- CH$_3$C(CH$_2$)OH on Ni(111): rev-vdW-DF2 minimum adsorbate–surface C–Ni distance 2.04 Å, largest C-C bond length inside the adsorbate 1.50 Å, C–O bond distance in the adsorbate 1.37 Å
- adsorbed CH$_3$C(C)CH$_3$ on Al/Ni-terminated NiAl(110): rev-vdW-DF2 minimum adsorbate–surface C–Ni distance 1.99 Å, minimum adsorbate–surface C–Al distance 2.19 Å, largest C-C bond length inside the adsorbate 1.50 Å
- CH3N(CH)CHCHN(CH2)CH2 adsorbed on Ni-terminated δ-Ni2Si(100) (axes b < a < c): rev-vdW-DF2 minimum adsorbate–surface C–Ni distance 1.86 Å, largest C-N bond length inside the adsorbate 1.47 Å, intramolecular C–C bond length of the adsorbed species 1.42 Å